First-principles data

C substituting for Si at the coincidence interface of tetragonal MoSi2(110) with O-terminated α-quartz SiO2(0001), substituting on the most open Si site, one solute atom per 1.59 nm², matched at 9:7 surface cells, rotated by 19°, SiO2 strained by 4.4% and 4% by r2SCAN meta-GGA (remark: not checked against measurements; an idealized interface, with no sites tried inside the SiO2; the partner has distorted; the solute relaxes over 1 Å off that site) → segregation energy from substitutional solution in the MoSi$_2$ bulk (negative when the solute is bound) -2.29 eV
Ru substitutional for Si at the C11b MoSi$_2$ (211) twin boundary, solute coverage of one atom per 0.85 nm² by RPBE (remark: not checked against measurements; the solute relaxes over 1 Å off that site) → segregation energy at the most stable site, relative to a substitutional site in bulk MoSi$_2$ (negative = favorable segregation) -2.56 eV